Calculated properties

| Crystal | Symmetry | System | Functional | Remark | Result |
|---|---|---|---|---|---|
| Sc4IrCoNi2 | R-3m | (11-20) surface, 6.6 Å film | GAM | doubtful: it includes the strain energy of another functional's geometry | surface energy 1.7 J/m² |
| ScFe2CP | Cmcm, orthorhombic | - | r2SCAN | - | volume 12 Å³ per atom |